Q: What does PBEsol (partly with r²SCAN force constants) + T-matrix and Boltzmann transport give for interstitial N (N$_{i}$) in beta-Ga$_{2}$O$_{3}$ (C2/m) (RTA solution at 300 K, charge-neutral centers with 1 unpaired electron, N$_{def}$ = 1×10^20 cm^-3) (remark: the same calculation in r2SCAN missed its lab check; leaves out scattering by the defect's spin or reorientation)?
A: The phonon frequency at 50% thermal conductivity accumulation is 2.1 THz and the MFP at the 50% point of the phonon thermal conductivity accumulation function is 78 nm.

Task: estimate the r²SCAN result for vacancy-mediated migration of K in AlTi$_{2}$C (P6$_{3}$/mmc) (replacing aluminum, with an aluminum-site vacancy as its partner) (remark: a structure wasn't relaxed in its final electronic state).
Answer: net atomic charge of K from Bader analysis, lowest-energy state 0.45 e, m_K, lowest-energy state 0 μB, relaxation volume Ω$_{rel}$ of the lowest-energy state 11.2 Å^3, minimum K-Ti distance in the ground state 2.82 Å and minimum K-Al distance in the ground state 3.18 Å

Task: estimate the GGA-PBEsol result for the band of the Si-O stretch of O bonded to B and Si (mixed with the B-O stretch of OH bonded to B and Hf; one mode per cell) at the reacting site after the step B-O-H* + HfCl4 → B-O-HfCl3* + HCl (earlier: BCl3 binds at O-H and loses Cl as HCl, then H2O replaces the grafted group's Cl with OH, releasing HCl (twice)) on SiO$_{2}$(101) (α-cristobalite, 4.9 single silanols/nm²) (supercell cross-section 1.6 nm²) (remark: not checked against measurements; the product may have lower forms; rough, from few k-points).
Answer: infrared intensity per cell, sum of the two in-plane polarizations 60 km/mol

Task: estimate the HSE result for an O–Ti defect pair (O$_{i}$–Ti$_{Hf}$) in ferroelectric orthorhombic HfO$_{2}$ (charge -1, spin 1/2, about C1 symmetry, nucleus: O with 1 Ti at 1.92 Å, 1 O at 2.02 Å and 2 Hf at 2.08 to 2.39 Å, part of the defect, 2.02 Å from the atom with the most spin) (remark: this charge is never the stable one; the electron may be partly the host's own).
Answer: isotropic hyperfine parameter a for ¹⁷O -81.3 MHz, anisotropic ¹⁷O hyperfine coupling constant b (A∥ = a + 2b) -62.4 MHz, ¹⁷O NQCC -5.56 MHz, EFG asymmetry parameter η 0.81, spin-up minus spin-down electron count in the atom's Voronoi cell 0.380 electrons and s-orbital spin population in the atom's PAW sphere 0.012 electrons